(0 2 1)-oriented monoclinic Cu2SiS3 surface [Cc]; r2SCAN+rVV10 (remark: may be polar); surface energy: 0.70 J/m2
(1 1 0)-oriented FeSb8(BF4)7F36 surface [Pm]; r2SCAN+rVV10 (remark: perhaps lowered by a distortion); surface energy: 0.11 J/m2
erbium(II) chloride (ErCl2) [F-43m], (1 1 0) slab; r2SCAN+D4; surface energy: 0.46 J/m2
Zn2P2Se6 [R-3], (0001) surface; r²SCAN; surface energy: 0.03 J/m2
MgTi8O6 [P2/m], (101) surface; r²SCAN; surface energy: 1.48 J/m2
L10 FePd [P4/mmm], (110) surface; r²SCAN; surface energy: 1.95 J/m2
MgRuAl2 [Fm-3m], (110) surface; r²SCAN; surface energy: 1.09 J/m2
magnesium metagermanate (MgGeO3) [C2/m], (1 0 0) slab; r²SCAN; surface energy: 0.43 J/m2
(0 1 0)-oriented AgInZrF8 surface [Cc]; r²SCAN; surface energy: 0.54 J/m2
(1 0 1)-oriented SrB2C2 surface [I4/mcm]; r²SCAN; surface energy: 1.23 J/m2
tricarbon disulfide (C3S2) [Cmce], (0 1 1) slab; r2SCAN+rVV10; surface energy: 0.13 J/m2
(1 1 -1)-oriented Ta19Pt3Zn8 surface [Cm]; r²SCAN; surface energy: 2.42 J/m2
(2 1 0)-oriented Hf5Ru8In5 surface [I4/m]; r²SCAN; surface energy: 1.69 J/m2
silicon ditelluride (SiTe2) [Ibam], (1 3 0) slab; r2SCAN+rVV10; surface energy: 0.16 J/m2
(01-15)-oriented BeNiAl4O8 surface [R-3m]; r2SCAN+U (remark: may be polar); surface energy: 2.21 J/m2
(0 2 7)-oriented In2Ga4SeS5 surface [Cc]; r2SCAN+rVV10 (remark: perhaps lowered by a distortion); surface energy: 0.67 J/m2
LiSrP [P63/mmc], (11-20) surface; r²SCAN; surface energy: 0.78 J/m2
(0 0 1)-oriented TiNb3Re2B4 surface [Amm2]; LDA; surface energy: 3.84 J/m2
(1 0 -1)-oriented Y4CoIr3Al4 surface [Pm]; r²SCAN; surface energy: 1.36 J/m2
(1 0 2)-oriented SrMgCdP2 surface [P21/c]; r²SCAN; surface energy: 0.57 J/m2
rhodium orthophosphate (RhPO4) [C2/m], (0 0 1) slab; r²SCAN (remark: may be polar); surface energy: 0.95 J/m2
rhodium orthovanadate (RhVO4) [Cmcm], (0 1 0) slab; r²SCAN; surface energy: 1.30 J/m2
Na3Cd2SbO6 [C2/m], (10-1) surface; r²SCAN; surface energy: 0.77 J/m2
(1 1 1)-oriented half-Heusler YAuSn surface [F-43m]; r²SCAN (remark: may be polar); surface energy: 1.31 J/m2